Formula	Space group	Case	Theory	Remark	Result
Hf2Co2Zn	Immm	(013) surface	DFT (r2SCAN)	-	workfunction 3.93 eV
Nd2O2Se	P-3m1	-	hybrid DFT (HSE06)	4f levels left out	calculated energy band gap 3.14 eV